First-principles data

Within DFT (r2SCAN), rhombohedral SnZn3Rh4 (R-3m) is found to have a shear modulus of elasticity of 82 GPa and a Young's modulus of 216 GPa.
monoclinic Pt4PdMn5 (C2/m) was studied in DFT (r2SCAN), where its total magnetic moment per atom equals 0.0 μ_B/atom.
Within DFT (r2SCAN), orthorhombic Y2Ca3Sb4 (Pnma) is found to have a volume per atom of 30 Å³ per atom.
Within r2SCAN+rVV10, tetragonal MoSn2O4 (P4/nmm) is found to have a volume per atom of 15 Å³ per atom.
Within DFT (r2SCAN), orthorhombic ZnSr4O5 (Pca2_1) (no spin) is found to have a ΔE_f of -2.7 eV atom⁻¹.
Within r2SCAN+rVV10, SiSe3 (P21/c) is found to have a ΔE_f of -0.3 eV atom⁻¹.
orthorhombic In3RhNi2 (Cmmm) was studied in linear response in r2SCAN, where its electron-phonon coupling constant λ (r2SCAN) equals 0.26.
monoclinic CuCa2TeO6 (P2_1/c) was studied in DFT (r2SCAN), where its ΔE_f equals -2.0 eV atom⁻¹.
orthorhombic Sn8Tl4MgCs4 (Immm) was studied in hybrid DFT (HSE06), where its theoretical lowest direct bandgap equals 1.39 eV and its theoretical electronic band gap E_g with SOC included equals 1.24 eV.
A (10-13)-oriented surface of trigonal Hg2CuPtPd2 (P3m1) was studied in DFT (r2SCAN), where its surface formation energy equals 1.1 J/m^2.
cubic FeMo3 (Pm-3n) was studied in DFT (r2SCAN), where its volume per atom equals 15 Å³ per atom.
Within DFT (r2SCAN), a (11-21)-oriented surface of trigonal NiNaO2 (P3_121) (remark: may be polar) is found to have a surface formation energy of 0.9 J/m^2.
Within r2SCAN+rVV10, a (210)-oriented surface of tetragonal PdCr4 (I4/m) is found to have an electron work function of 4.4 eV.
Within r2SCAN+U+rVV10, monoclinic GaSc4Fe6MnO18 (P2_1/c) is found to have a volume per atom of 11 Å³ per atom.
Within DFT (r2SCAN), monoclinic Ti2ZrC (P2/m) is found to have a crystal density of 5.25 g/cm3, an energy relative to competing phases of 34 meV/atom, a crystal binding energy relative to isolated atoms of 6.20 eV atom⁻¹ and a total DOS at the Fermi energy of 0.72 per eV per atom.
monoclinic NbO2F (Pc) was studied in DFT (r2SCAN), where its volume per atom equals 15 Å³ per atom.